DFT results

gaseous MoCpF2, name: (cyclopentadienyl)difluoromolybdenum by ωB97X-D3(BJ) (remark: a ground state's spin is unsure) → vibrational zero-point energy 2.470 eV
gaseous FCN⁺, doublet, cation of: cyanogen fluoride by ωB97X-D3(BJ) → vibrational zero-point energy 0.268 eV
gaseous SnMe(OH)2⁺, singlet, cation of: dihydroxo(methyl)tin by ωB97X-D3(BJ) → vibrational zero-point energy 1.732 eV
gaseous CFClBr2, name: dibromochlorofluoromethane by ωB97X-D3(BJ) → vibrational zero-point energy 0.284 eV, lowest harmonic vibrational wavenumber 165 1/cm, maximum harmonic vibrational wavenumber 1113 1/cm
gaseous FeMe2, name: dimethyliron by ωB97X-D3(BJ) → vibrational zero-point energy 1.858 eV
gaseous GaH(NMe2)2, name: bis(dimethylamido)hydridogallium by ωB97X-D3(BJ) → vibrational zero-point energy 4.682 eV
gaseous Ru(EtCp)(CO)⁻, triplet, anion of: carbonyl(ethylcyclopentadienyl)ruthenium by ωB97X-D3(BJ) → vibrational zero-point energy 4.015 eV
gaseous Nb(OH)3⁺, doublet, cation of: trihydroxoniobium by ωB97X-D3(BJ) → vibrational zero-point energy 1.058 eV, lowest harmonic vibrational wavenumber 33 1/cm, maximum harmonic vibrational wavenumber 3885 1/cm
gaseous HfCl3(NC4H8)⁻, doublet, anion of: trichloro(pyrrolidino)hafnium by ωB97X-D3(BJ) → vibrational zero-point energy 3.309 eV
gaseous InBr3(PMe3)⁺, doublet, in loosely held pieces, cation of: tribromo(trimethylphosphine)indium by ωB97X-D3(BJ) → vibrational zero-point energy 3.174 eV
gaseous RhMe(CO)3⁺, doublet, cation of: tricarbonyl(methyl)rhodium by ωB97X-D3(BJ) → vibrational zero-point energy 1.664 eV
gaseous AlHI2⁻, doublet, anion of: hydridodiiodoaluminium by ωB97X-D3(BJ) → vibrational zero-point energy 0.216 eV